Computed values

LAK predicts that Sc2Ru2GeSi (space group Pmn21) (on the lattice of Y2Ru2GeSi) has an electronic density of states near the Fermi level (within about 0.4 eV) of 0.679 states/eV per atom.
PBEsol predicts that KCa4AsO3 (space group P-6m2, no. 187) ((10-10)-plane biaxial strain: -3%) has a conduction-band effective mass of 0.38 m₀.
WC predicts that CuPt-ordered In0.5Ga0.5Sb (space group R3m, no. 160) has a total energy with respect to the P3m1 structure of -11.83 meV atom⁻¹.
HSE06@PBE predicts that GeSi2O6 (space group C222, no. 21) ((001)-plane biaxial strain: -2.4%) has a theoretical bandgap energy of 6.5 eV.